Calculated properties

Zr6GeBi2 (P-6)
functional: TM
remark: doubtful: it includes the strain energy of another functional's geometry
relative energy taking the P-62m atomic ordering with 50% unlike-species pairs as zero: 102.9 meV atom⁻¹

Hf6GeAs2 (P-6, #174)
functional: DFT (PBEsol)
relative energy taking the P-62m atomic ordering with 50% unlike-species pairs as zero: 1.654 meV atom⁻¹

Hf6SnBi2 (P-62m, #189), P-62m ordering, 42% unlike pairs
functional: PET-MAD-S 1.6 (machine-learned potential)
remark: doubtful: a label or description may not fit the structure that was computed
relative energy taking the P-62m atomic ordering with 50% unlike-species pairs as zero: 25.88 meV atom⁻¹